{"compound": "Co2Ni2Cu4Al7", "space_group": "P3m1", "system": "-2.4% biaxial strain in the (0001) plane", "method": "PBE", "volume [Å³/atom]": 14}
{"compound": "ZrMoCN", "space_group": "P3m1, No. 156", "method": "PET-MAD-S 1.6 (machine-learned potential)", "volume [Å³/atom]": 12}
{"compound": "FeTaO4", "space_group": "P21/c, No. 14", "method": "PBEsol", "remark": "not the ground state", "volume [Å³/atom]": 11}
{"compound": "ordered Cd0.6Zn0.4Se", "space_group": "R3m, No. 160", "method": "PBEsol", "hole mass (harmonic mean over directions) [m_e]": 0.176}
{"compound": "Zr2VCN2", "space_group": "P-3m1, No. 164", "method": "SevenNet-0 (machine-learned potential)", "lowest optical phonon at the zone centre (negative if imaginary) [cm⁻¹]": 61.67}
{"compound": "CoIn2", "space_group": "I4/mmm, No. 139", "method": "PBE", "magnetic moment [μB/atom]": 0.2}
{"compound": "ordered Mg0.5Zn0.5F2", "space_group": "P-421m, No. 113", "system": "+2% biaxial strain parallel to (001)", "method": "PBE", "strain normal to the (001) plane [%]": -1.445}
{"compound": "MnSe", "space_group": "Cmc21, No. 36", "method": "optB88-vdW+U", "hole mass (harmonic mean over directions) [m_e]": 1.096, "largest spin moment on one atom [μB]": 4.483}
{"compound": "Ti3Pd5", "space_group": "P4/mmm", "method": "PBEsol", "density of states within about 0.2 eV of the Fermi level [states/eV per atom]": 0.670}
{"compound": "Mg2Co11In7", "space_group": "P2/m", "method": "PBE", "lattice constant a [Å]": 7.177, "lattice constant b [Å]": 4.322, "lattice constant c [Å]": 10.16, "β of the conventional cell [°]": 91.90}
{"compound": "VTaO4", "space_group": "P-4m2, No. 115", "system": "constrained to the ScTaO4 lattice", "method": "PBE", "remark": "doubtful", "largest spin moment on one atom [μB]": 1.532}
{"compound": "Sb2AsPF", "space_group": "C2/m, No. 12", "system": "+1% biaxial strain parallel to (001)", "method": "PBE+D3(BJ)", "density of states within about 0.2 eV of the Fermi level [states/eV per atom]": 0.167, "energy relative to the unstrained cell [meV/atom]": 1.068, "mean in-plane stress, positive in tension [GPa]": 0.822}
{"compound": "CoAuCu2Sn4", "space_group": "P2/m", "system": "-2% biaxial strain in the (001) plane", "method": "MACE-MPA-0 (machine-learned potential)", "energy relative to the unstrained cell [meV/atom]": 5.965, "mean in-plane stress, positive in tension [GPa]": -2.433}
{"compound": "Al3P2As", "space_group": "P3m1, No. 156", "method": "HSE06+D3(BJ)", "calculated smallest direct gap [eV]": 3.258}
{"compound": "ordered AlSb0.5As0.5", "space_group": "R3m, No. 160", "method": "PET-OMat-S (machine-learned potential)", "shear modulus (Hill average) [GPa]": 32.03, "Young's modulus (Hill average) [GPa]": 80.85, "elastic constant C11 [GPa]": 103.7, "elastic constant C12 [GPa]": 34.56, "elastic constant C13 [GPa]": 29.88, "elastic constant C33 [GPa]": 114.4}
{"compound": "L12 Co3Pt", "method": "EAM (force field)", "volume [Å³/atom]": 12}